Calculated properties

compound & symmetry & method & calculated density [g cm⁻³] & nearest-neighbor distance averaged over all atoms [angstrom] & unit-cell parameter a [angstrom] & cell length c [angstrom] & average nearest-neighbor distance around S (CN = 4) [angstrom] & average nearest-neighbor distance around Se (CN = 4) [angstrom] \\
\hline
Ac4Cu4O4S3Se & I4mm & DFT-HSE06 & 7.853 & 2.440 & 5.811 & 17.55 & 2.431 & 2.558 \\